Crystal	Space group	Case	Method	Remark	top zone-centre optical mode [cm^-1]
BaNi2P2	I4/mmm	under 4.5 GPa	HSE	without LO-TO splitting	356
LiNa2CuO2	I4/mmm	-	PET-MAD-S 1.6+D3(BJ) (machine-learned potential)	without LO-TO splitting	828
ZrTi2O	Cmmm	-	LDA	without LO-TO splitting	562
In2BP2Sb	P3m1	-	PET-OMat-S (machine-learned potential)	without LO-TO splitting	503